CaInGaF₆ [P312], neutral hydrogen interstitial defect (Hᵢ), calculated in a cell of 27 atoms by HISS (remark: doubtful) => calculated widest gap in the density of states around EF 2.299 eV
(100) FeRh₂Pt surface [I4̄m2], thickness t = 7.6 Å by vdW-DF-C09 => density of electronic states g(E) within roughly 0.2 eV on either side of the Fermi level 1.301 states/eV per atom, spin polarization near EF -3.81 %, max. atomic spin moment ms 3.265 Bohr magnetons